When TiSi2-type titanium digermanide (+2% uniaxial strain along [100]) is calculated with r2SCAN+rVV10, the DOS within ~0.2 eV of EF is 0.326 states/eV per atom, the strain energy per atom is 4.120 meV per atom and the uniaxial tensile stress (negative in compression) is 4.228 GPa.

We ran optB86b-vdW on rhombohedral MgSc4Ag2Zn [R-3m, No. 166] and found that its enthalpy of formation is -0.24 eV atom⁻¹.

When TaPtGe [P21/m] is calculated with PBEsol, the bulk modulus is 200 GPa.

When monoclinic AgCu2Sn5 [Cm, No. 8] is calculated with r2SCAN, the volume per atom is 22.0 Å³ per atom.